DFT results

Within r2SCAN meta-GGA, scandium indium nitride (Sc₂In₂N₃) [P3m1] is found to have a calculated band gap of 0.00 eV.
lithium nickel nitride (LiNiN) [Pmc2₁] was studied in r2SCAN meta-GGA, where its density equals 3.46 g/cm³ and its cohesive energy equals 3.79 eV/atom.
ruthenium vanadium oxide (RuV₂O₆) [P2₁/c] was studied in r²SCAN+U+rVV10, where its density equals 5.47 g/cm³ and its energy above competing phases equals 11 meV/atom.
Within r2SCAN meta-GGA, calcium zirconium carbide (CaZr₅C₃) [P2₁/m] (remark: the magnetic order is undecided) is found to have a largest atomic moment of 0.10 μB, a magnetisation of 0.01 T and a size of the spin polarisation at Fermi level of 3 %.
Within r²SCAN+U, Na₉Fe₄Mo₅O₂₈P [R3m] is found to have a calculated band gap of 2.28 eV.
Within r2SCAN meta-GGA, copper platinum ruthenium oxide (Cu₂PtRuO₅) [P1] is found to have a net moment of 0.03 μB/atom.
Within r2SCAN meta-GGA, intermetallic Hf₄Mn₃Co₂Ga₃ [C2/m] is found to have a gain of a non-collinear order over the lowest collinear one of 0.0 meV per magnetic atom, a gain of a non-collinear order with the crystal held of 0.0 meV per magnetic atom, a gain of a non-coplanar order over the lowest flat or collinear one of 0.0 meV per magnetic atom, a gain of the lowest order found, collinear or not, over the try's own of 0.0 meV per magnetic atom, a net moment per magnetic atom with spins free to turn of 0.69 μB and a magnetisation with spins free to turn of 0.22 T.
silver gold bismuth oxide (AgAu₂BiO) [Imma] was studied in r²SCAN+rVV10, where its energy of formation equals 0.07 eV/atom.